film of Ga (001) on tetragonal ZrO2 (001), fit 3 by r²SCAN+rVV10 with HSE06 band edges (remark: this method failed a lab check: a barrier's change between two metals on one substrate) => electron barrier height 0.951 eV, hole barrier height 4.74 eV
ScF3 (110) covered by HoAs (100), fit 3 by r²SCAN+rVV10 => smallest cross-interface atomic separation 2.19 Å, interface dipole barrier -1.02 eV
P (010)/SnSe (100) (Pnma) heterointerface by r²SCAN+rVV10 with HSE06 band edges => valence band step from the substrate to the film 0.0864 eV, conduction band step from the substrate to the film -0.503 eV
orthorhombic PTi3 (space group Pnma, No. 62) by DFT (PBEsol) => formation energy per atom -0.9 eV atom⁻¹
hexagonal C2Hf3Si (space group P6_3/mmc, No. 194), compare: mixture by DFT-LDA => volume in the local-density approximation 13.92 A^3/atom, LDA-calculated formation enthalpy ΔH_f at 0 K -0.945 eV atom⁻¹
Ta (110) on top of K-terminated KMgF3 (001) (cubic perovskite structure) by r²SCAN+rVV10 => equilibrium interfacial distance d_0 2.53 Å
bilayer with PtTeSe on top of PdS2 by r²SCAN+rVV10 with HSE06 band edges => conduction band step from the bottom layer to the top layer -0.446 eV
P63/mmc GaS(0001) on Fm-3m HfO2(111) by r²SCAN+rVV10 => work of separation per unit area 0.468 J/m^2, smallest cross-interface atomic separation 3.19 Å, interface dipole barrier -0.601 eV